Computed values

Calculations on an O atom (bonded to 3 In at 2.07 to 2.09 Å) in amorphous In-Zn oxide (In:Zn = 2:1) (defect-free, quenched sample 7) with r2SCAN with semicore states (remark: such values missed their lab check; a learned potential made the glass) yield a C_Q(¹⁷O) of 4.35 MHz.

Calculations on a free-standing (010) slab of polar orthorhombic (Pca21) HfO2 with 6 cation layers (polar axis c, 2×1 cell, bare, doped with 2 N for O and 1 O vacancy per 53 Å² cell, dopants in the second cation layer at the face with the higher vacuum level before doping) with r2SCAN+rVV10 (remark: this method missed its lab check; the doped film is only metastable with the dopants in the middle; includes a rearrangement of a face with the dopants in the middle) yield a segregation energy relative to dopants at the film center (negative when segregation is favored) of -0.139 eV per N.